Crystal	Symmetry	Theory	Result
SnPd4Ba2Ge3	P-4m2	r2SCAN	EFG Vzz (Ba) 1.36 ×10²¹ V/m²; (Vxx − Vyy)/Vzz at the Ba site 0.86; magnitude of CQ(Ba) 7.77 MHz; highest NQR transition frequency for Ba 4.33 MHz; EFG Vzz (Sn) -17.3 ×10²¹ V/m²; (Vxx − Vyy)/Vzz at the Sn site 0.00
VPu2Cl8	C2/m	r2SCAN+U+rVV10	EFG Vzz (V) 0.80 ×10²¹ V/m²; (Vxx − Vyy)/Vzz at the V site 0.21; magnitude of CQ(V) 1.01 MHz; highest NQR transition frequency for V 0.215 MHz
Ag2SnSiS4	Pmn21	r2SCAN	EFG Vzz (Ag) -4.24 ×10²¹ V/m²; (Vxx − Vyy)/Vzz at the Ag site 0.96; EFG Vzz (Sn) -11.1 ×10²¹ V/m²; (Vxx − Vyy)/Vzz at the Sn site 0.00; EFG Vzz (Si) 1.29 ×10²¹ V/m²; (Vxx − Vyy)/Vzz at the Si site 0.88
CsCr5S8	C2/m	r2SCAN	EFG Vzz (Cs) 9.33 ×10²¹ V/m²; (Vxx − Vyy)/Vzz at the Cs site 0.59; magnitude of CQ(Cs) 0.774 MHz; highest NQR transition frequency for Cs 0.160 MHz
Sc2AsSe	P4/mmm	r2SCAN	EFG Vzz (As) 0.42 ×10²¹ V/m²; (Vxx − Vyy)/Vzz at the As site 0.00; magnitude of CQ(As) 3.14 MHz; highest NQR transition frequency for As 1.57 MHz; EFG Vzz (Se) -1.02 ×10²¹ V/m²; (Vxx − Vyy)/Vzz at the Se site 0.00
LaAsSe3	Pnma	r2SCAN	EFG Vzz (La) -5.43 ×10²¹ V/m²; (Vxx − Vyy)/Vzz at the La site 0.67; magnitude of CQ(La) 27.0 MHz; highest NQR transition frequency for La 5.52 MHz; EFG Vzz (As) -4.95 ×10²¹ V/m²; (Vxx − Vyy)/Vzz at the As site 0.85
NpCuCsSe3	Cmcm	r2SCAN+rVV10	EFG Vzz (Cs) 5.94 ×10²¹ V/m²; (Vxx − Vyy)/Vzz at the Cs site 0.73; magnitude of CQ(Cs) 0.492 MHz; highest NQR transition frequency for Cs 0.100 MHz; EFG Vzz (Cu) -0.61 ×10²¹ V/m²; (Vxx − Vyy)/Vzz at the Cu site 0.50
Pb3Th5	P63/mcm	r2SCAN	EFG Vzz (Pb) -14.5 ×10²¹ V/m²; (Vxx − Vyy)/Vzz at the Pb site 0.89
Hg2RbF8	C2/m	r2SCAN+rVV10	EFG Vzz (Rb) 3.93 ×10²¹ V/m²; (Vxx − Vyy)/Vzz at the Rb site 0.09; magnitude of CQ(Rb) 12.7 MHz; highest NQR transition frequency for Rb 6.35 MHz
AuAgP4	Cmmm	r2SCAN	EFG Vzz (Ag) 18.3 ×10²¹ V/m²; (Vxx − Vyy)/Vzz at the Ag site 0.14; EFG Vzz (P) -5.26 ×10²¹ V/m²; (Vxx − Vyy)/Vzz at the P site 0.34
Ga6Pd4La	P-6m2	r2SCAN	EFG Vzz (La) -7.88 ×10²¹ V/m²; (Vxx − Vyy)/Vzz at the La site 0.00; magnitude of CQ(La) 39.3 MHz; highest NQR transition frequency for La 8.41 MHz
FeSbTe	P21/c	r2SCAN	EFG Vzz (Te) 11.4 ×10²¹ V/m²; (Vxx − Vyy)/Vzz at the Te site 0.55
AuNi2Ba8	C2/m	r2SCAN	EFG Vzz (Ni) -4.05 ×10²¹ V/m²; (Vxx − Vyy)/Vzz at the Ni site 0.13; magnitude of CQ(Ni) 15.9 MHz; highest NQR transition frequency for Ni 7.95 MHz
CaLaNi2Ge4	Amm2	r2SCAN	EFG Vzz (Ca) 0.77 ×10²¹ V/m²; (Vxx − Vyy)/Vzz at the Ca site 0.67; magnitude of CQ(Ca) 0.759 MHz; highest NQR transition frequency for Ca 0.155 MHz; EFG Vzz (La) 4.69 ×10²¹ V/m²; (Vxx − Vyy)/Vzz at the La site 0.95
ScYC	P21/m	r2SCAN+rVV10	EFG Vzz (Y) -3.30 ×10²¹ V/m²; (Vxx − Vyy)/Vzz at the Y site 0.69; EFG Vzz (Sc) 0.87 ×10²¹ V/m²; (Vxx − Vyy)/Vzz at the Sc site 0.81; magnitude of CQ(Sc) 4.64 MHz; highest NQR transition frequency for Sc 0.924 MHz
sulphotsumoite (Bi3Te2S)	-	r2SCAN+rVV10	EFG Vzz (S) -7.23 ×10²¹ V/m²; (Vxx − Vyy)/Vzz at the S site 0.00; magnitude of CQ(S) 12.1 MHz; highest NQR transition frequency for S 6.07 MHz